Computed values

Formula; Space group; Theory; Shear modulus G [GPa]; Young's modulus E [GPa]; Poisson ratio; Crystal density [g/cm^3]; Incompressibility K [GPa]; Elastic anisotropy (universal index)
CrAsSe3; Pnma; r2SCAN+rVV10; 22.2; 54.8; 0.23; 5.37; 30.3; 1.4
Ni2CoV3; P4/mmm; DFT (r2SCAN); 78.5; 209; 0.33; 7.85; 206; 4.1
RbBa2(N3)5; P2/c; DFT (r2SCAN); 13.6; 35.9; 0.32; 3.28; 32.5; 0.72
rock salt ScAs; Fm-3m; DFT (r2SCAN); 61.3; 151; 0.23; 4.85; 92.2; 0.36
Cu4ScLa; P6/mmm; DFT (r2SCAN); 21.6; 59.9; 0.38; 6.74; 83.7; 0.96
Bi6ZnO16S2; C2; DFT (r2SCAN); 29.0; 73.6; 0.27; 7.54; 51.7; 0.48
In4PdNiBa2; Amm2; DFT (r2SCAN); 23.1; 59.3; 0.28; 6.99; 42.8; 0.81
Rh3Ni3Ti2; Pmmm; DFT (r2SCAN); 114; 293; 0.28; 9.41; 223; 0.58
VHfGe; I4/mmm; DFT (r2SCAN); 89.1; 221; 0.24; 10.1; 141; 1.4
CoSm2BaO5; Immm; r2SCAN+U; 63.5; 165; 0.30; 7.33; 136; 0.80
Ir5RhB4; C2/m; DFT (r2SCAN); 101; 272; 0.35; 15.8; 304; 2.9
Ta8NbMo2; C2/m; DFT (r2SCAN); 67.7; 184; 0.35; 14.9; 210; 0.07
Ga3CuZr2; Cm; DFT (r2SCAN); 75.7; 190; 0.25; 7.49; 128; 0.60
SnCl4·2H2O; Pbcn; r2SCAN+rVV10; 8.0; 20.0; 0.26; 2.74; 12.2; 0.97
Hf6NiGa2; P-62m; DFT (r2SCAN); 72.8; 184; 0.26; 12.2; 129; 0.07
Ca3V5O12; C2/c; r2SCAN+U; 62.3; 162; 0.30; 3.93; 134; 0.15